Computed values

Cs3F2Br [P-3m1]; r2SCAN+SOC; effective mass of electrons 0.42 m_0
Mg2Zn2S3Te [Amm2], at 4 GPa; HISS; calculated minimum direct energy gap 2.439 eV
Cs3TlF4 [R3m], +1% biaxial strain in the (0001) plane; optB88-vdW; strain energy 0.476 meV/atom; mean in-plane normal stress in the tension-positive convention 0.319 GPa
Sc2GaZr3N6 [C2/m]; MACE-MPA-0 (machine-learned potential); G_VRH 131.1 GPa; E_VRH 327.0 GPa; highest Γ-point phonon frequency of the simulation cell 504.5 cm^-1; ScZrN2–GaZrN2 mixing energy (P4/mmm endmembers as reference) 15.66 meV/atom; Voigt-Reuss-Hill Poisson ratio ν_VRH 0.247; longitudinal sound velocity vl (polycrystalline) 7.956 km s⁻¹
tetragonal SiS2 [I-42d], +1.6% biaxial strain in the (100) plane; sX-LDA; calculated minimum direct energy gap 3.905 eV
BaMgN12 [F222]; DFT (PBEsol); mean atomic volume 13.8 Å³/atom
Ge3Si5 [R3m], +0.8% uniaxial strain along [0001]; DFT (r2SCAN); calculated band gap Eg 0.62 eV
MgAuIn [F-43m], on the lattice of MgPtIn; optPBE-vdW; D(E) averaged from about 0.2 eV below to about 0.2 eV above EF 0.387 states/eV per atom; average electron speed at the Fermi level 10.81 10⁵ m/s
CaPbMo2O8 [I-4]; DFT (r2SCAN); harmonic mean of the directional hole effective masses 1.799 m_0
InGa3NP2As [Pmm2], -3% biaxial strain in the (001) plane; DFT (LDA); calculated band gap Eg 0.00 eV
MgLu3O [Pm-3m]; SCAN+rVV10; mean atomic volume 20.1 Å³/atom
Ru2Al3 [I4/mmm], +2.25% shear strain between [100] and [001]; DFT (PBEsol); min. optical phonon freq. at Γ (imag. as negative) 144.1 cm^-1
YZrAg2 [Amm2]; DFT (PBEsol); bulk modulus 84 GPa
ZrSn2S3Se3 [P3m1]; PET-OMat-S+D3(BJ) (machine-learned potential); mean atomic volume 24.0 Å³/atom
AcAgOS [P4/nmm]; TM; harmonic mean of the directional hole effective masses 0.519 m_0
RbNaCdO2 [C2/m]; B3LYP; calculated band gap Eg 2.74 eV